Simulation summary

With r2SCAN, we obtain for a neutral Fr vacancy in FrCoF3 (P63/mmc) (30-atom cell) a net magnetic moment of the simulation cell (spin only) of 19 Bohr magnetons and a largest local magnetic moment (spin contribution) of 2.783 Bohr magnetons.